According to r2SCAN meta-GGA, double perovskite ReBa2LiO6 has a shear modulus of 48.9 GPa and a Young's modulus of 125 GPa.